Simulation summary

Q: What does TPSS give for P2 Pt4 Sb4 Sr1 [No. 9] (remark: doubtful: it includes the strain energy of another functional's geometry)?
A: The excess enthalpy over a mechanical mixture of C2/c SrPt<sub>4</sub>Sb<sub>6</sub> and C2/c SrPt<sub>4</sub>P<sub>6</sub> is 42.42 meV per atom.

Q: What does DFT (r2SCAN) give for ordered SrPt<sub>4</sub>Sb<sub>2.5</sub>P<sub>3.5</sub> [No. 1]?
A: The excess enthalpy over a mechanical mixture of C2/c SrPt<sub>4</sub>Sb<sub>6</sub> and C2/c SrPt<sub>4</sub>P<sub>6</sub> is 74.30 meV per atom.